Simulation summary

Q: What does r²SCAN+rVV10 give for HNEtMe adsorbed on amorphous HfO2 with 6.7 OH per nm² (coverage 0.84 per nm², intact) (remark: one small patch, and a learned potential made the glass)?
A: The d_min(N_ads-Hf_surf) is 2.46 Å and the largest change in C-N bond length on adsorption is 0.025 Å.